First-principles data

- AlCuAg2S4 [No. 82]: DFT (PBEsol) ΔEf -0.38 eV atom⁻¹